First-principles data

At the r2SCAN meta-GGA level, tetragonal Zn6AgNi [P4/mmm, No. 123] shows a shortest Ni–Zn bond length of 2.59 Å, a NN Zn–Zn separation of 2.59 Å and a shortest Ag–Zn bond length of 2.68 Å.
According to r2SCAN meta-GGA, orthorhombic Zn6Ag5Pt [Immm, No. 71] has a Pt 5d orbital occupancy per atom of 9.4, a centroid of the occupied Pt 5d PDOS (E_F = 0) of -3.47 eV, an Ag 4d orbital occupancy per atom of 9.9, a centroid of the occupied Ag 4d PDOS (E_F = 0) of -5.39 eV, a Zn 3d orbital occupancy per atom of 10 and a centroid of the occupied Zn 3d PDOS (E_F = 0) of -7.77 eV.
At the r2SCAN meta-GGA level, monoclinic InPd8V2 [C2/m, No. 12] shows an average Bader charge of V of 1.20 e, an average Bader charge of Pd of -0.40 e and an average Bader charge of In of 0.80 e.
According to r2SCAN meta-GGA, Y3SnS2 [P-3m1] has an electric field gradient V_zz at Sn of -16.2 ×10²¹ V/m², an EFG asymmetry parameter η at the Sn site of 0.00, an electric field gradient V_zz at S of -0.89 ×10²¹ V/m², an EFG asymmetry parameter η at the S site of 0.00, an absolute value of the nuclear quadrupole coupling constant of sulfur of 1.49 MHz and a max. NQR freq. (S) of 0.744 MHz.
According to r2SCAN meta-GGA, Ti3Fe4Ge4 [Immm] has a shortest Fe–Ge bond length of 2.35 Å and a shortest Ti–Ge bond length of 2.71 Å.
According to r2SCAN meta-GGA, monoclinic YbPbF7 [P2_1, No. 4] has an effective mass of electrons along the crystallographic b axis of 37 m0.
At the HSE06 hybrid DFT level, orthorhombic CaBa2S3 [Immm, No. 71] shows a computed band gap E_g of 3.11 eV.
At the r2SCAN meta-GGA level, monoclinic Zn8Au3Y3 [C2/m, No. 12] shows a bulk modulus of 99 GPa.
At the r2SCAN meta-GGA level, Sr2Sc2(B2O5)(BO3)2 [P-1] shows a stiffness matrix element C11 of 272 GPa, a stiffness matrix element C12 of 78.9 GPa, a stiffness matrix element C13 of 90.9 GPa, a stiffness matrix element C22 of 226 GPa, a stiffness matrix element C23 of 74.4 GPa and a stiffness matrix element C33 of 146 GPa.
At the r2SCAN meta-GGA level, PbPaF6 [Fm-3m] shows an average Bader volume per Pb atom of 22.9 Å3, an average Bader volume per Pa atom of 18.4 Å3 and an average Bader volume per F atom of 18.4 Å3.
At the r2SCAN meta-GGA level, tetragonal Ca8P5Se [I-4, No. 82] shows an average Bader charge of Ca of 1.41 e, an average Bader charge of P of -1.95 e and an average Bader charge of Se of -1.52 e.
At the r2SCAN meta-GGA level, tetragonal AlPt2MgLa [I-4m2, No. 119] shows a L* value of 79, a CIE 1976 a* coordinate of 2, a CIELAB b* of 19 and a chroma C* of 19.
According to r2SCAN+rVV10 shifted to the HSE06 gap, rhombohedral Nd3LaRb4Se8 [R-3m, No. 166] has a n_⊥c (λ = 589 nm) of 2.48 and a n_c(589 nm) of 2.31.
According to r2SCAN + SOC, CsAgS [Cmcm] has a SOC-induced valence-band spin splitting of 0.00 meV, a coefficient α of the SOC-induced valence-band spin splitting of 0.00 eV Å, a conduction band spin-splitting energy of 0.00 meV and a spin-splitting parameter α of the conduction band of 0.00 eV Å.
According to r2SCAN+rVV10, monoclinic C4H4N6O2 [P2_1/c, No. 14] has an average Bader volume per C atom of 5.4 Å3, an average Bader volume per H atom of 2.6 Å3, an average Bader volume per O atom of 16.3 Å3 and an average Bader volume per N atom of 13.4 Å3.
According to r2SCAN+U+rVV10, rhombohedral CrAg2NaBr6 [R3, No. 146] has a volume magnetization μ_0M of 0.13 T.